Computed values

LAK on r²SCAN geometries gives an O atom (bonded to 1 Ga and 2 Zn; 2.73 Å from the defect) at an O vacancy (charge 0; the missing O was bonded to 2 In and 1 Ga; nearest metals Ga at 1.4 Å, In at 1.7 Å, In at 2.3 Å, Ga at 3.3 Å and Zn at 3.8 Å) in low-density amorphous InGaZnO₄ (4.75 g/cm³) (remark: such values missed their lab check; a learned potential made the glass) a ¹⁷O quadrupole coupling C_Q (eQV_zz/h) of 4.36 MHz.